Simulation summary

Calculations on AsPTa (P4/nmm, No. 129) with PET-OMat-S (machine-learned potential) yield an elastic modulus C44 of 68.92 GPa, a Poisson's ratio (Voigt–Reuss–Hill average) of 0.312, a polycrystalline longitudinal elastic wave velocity vl of 4.721 km s⁻¹, a polycrystalline transverse sound velocity of 2.469 km s⁻¹ and an elastic Debye temperature θD of 323.6 K.
With SevenNet-l3i5 (machine-learned potential), we obtain for Sc4Pt3 (R-3m) an elastic modulus C44 of 17.79 GPa, a Poisson's ratio (Voigt–Reuss–Hill average) of 0.388, a polycrystalline longitudinal elastic wave velocity vl of 3.500 km s⁻¹, a polycrystalline transverse sound velocity of 1.499 km s⁻¹ and an elastic Debye temperature θD of 185.0 K.
With PET-OMat-S (machine-learned potential), we obtain for BBi₅Ga₃In (R3m, No. 160) an elastic modulus C44 of 15.58 GPa, a Poisson's ratio (Voigt–Reuss–Hill average) of 0.306, a polycrystalline longitudinal elastic wave velocity vl of 2.878 km s⁻¹, a polycrystalline transverse sound velocity of 1.521 km s⁻¹ and an elastic Debye temperature θD of 158.7 K.
With DFT-PBEsol, we obtain for AgMg₂Ni (Fm3̄m, No. 225) an elastic modulus C44 of 60.50 GPa, an orientationally averaged unscreened plasma frequency of 7.022 eV, a direction-averaged ρλ of 8.494 10⁻¹⁶ Ω m² and a Poisson's ratio (Voigt–Reuss–Hill average) of 0.331.
With MACE-MPA-0 (machine-learned potential), we obtain for BaCa₂O₂S₂Sr (P3m1, No. 156) an elastic modulus C44 of 21.68 GPa, a Poisson's ratio (Voigt–Reuss–Hill average) of 0.315, a polycrystalline longitudinal elastic wave velocity vl of 4.639 km s⁻¹, a polycrystalline transverse sound velocity of 2.413 km s⁻¹ and an elastic Debye temperature θD of 274.3 K.
Calculations on Al₄As₂InSb₃ (I4̄m2, No. 119) with PET-OMAD-S (machine-learned potential) yield an elastic modulus C44 of 37.33 GPa, a Poisson's ratio (Voigt–Reuss–Hill average) of 0.273, a Vickers hardness predicted by an empirical model of 4.354 GPa, a polycrystalline longitudinal elastic wave velocity vl of 4.564 km s⁻¹, a polycrystalline transverse sound velocity of 2.550 km s⁻¹ and an elastic Debye temperature θD of 279.6 K.
With MACE-MPA-0+D3(BJ) (machine-learned potential), we obtain for CaSbSr (I4/mmm, No. 139) an elastic modulus C44 of 21.06 GPa, a Poisson's ratio (Voigt–Reuss–Hill average) of 0.209, a polycrystalline longitudinal elastic wave velocity vl of 4.082 km s⁻¹, a polycrystalline transverse sound velocity of 2.475 km s⁻¹ and an elastic Debye temperature θD of 253.3 K.
With PET-OMat-S (machine-learned potential), we obtain for Mg₃S₇Zn₄ (R3m, No. 160) an elastic modulus C44 of 20.25 GPa, a Poisson's ratio (Voigt–Reuss–Hill average) of 0.319, a polycrystalline longitudinal elastic wave velocity vl of 5.580 km s⁻¹, a polycrystalline transverse sound velocity of 2.876 km s⁻¹ and an elastic Debye temperature θD of 345.4 K.
With PET-OMat-S (machine-learned potential), we obtain for Ti5MoN6 (P-62m) an elastic modulus C44 of 175.8 GPa, a Poisson's ratio (Voigt–Reuss–Hill average) of 0.204, a polycrystalline longitudinal elastic wave velocity vl of 9.638 km s⁻¹, a polycrystalline transverse sound velocity of 5.874 km s⁻¹ and an elastic Debye temperature θD of 903.7 K.
With DFT-HSE06, we obtain for CdRh₃ (P6₃/mmc, No. 194) an elastic modulus C44 of 63.41 GPa, a Poisson's ratio (Voigt–Reuss–Hill average) of 0.328, a polycrystalline longitudinal elastic wave velocity vl of 5.086 km s⁻¹, a polycrystalline transverse sound velocity of 2.574 km s⁻¹ and an elastic Debye temperature θD of 349.1 K.
Calculations on CdFr₂I₆Zn (P3̄m1, No. 164) with PET-MAD-S 1.6 (machine-learned potential) yield an elastic modulus C44 of 2.14 GPa and a Poisson's ratio (Voigt–Reuss–Hill average) of 0.314.
Calculations on BiInSe₂ (R3m, No. 160) with DFT-PBEsol yield an elastic modulus C44 of 16.48 GPa, a Poisson's ratio (Voigt–Reuss–Hill average) of 0.312, a polycrystalline longitudinal elastic wave velocity vl of 2.817 km s⁻¹, a polycrystalline transverse sound velocity of 1.473 km s⁻¹ and an elastic Debye temperature θD of 161.1 K.